Simulation summary

Calculations on In2S2Te in Immm with DFT (PBEsol) yield a Debye temperature Θ_D from the average sound velocity of 212.3 K.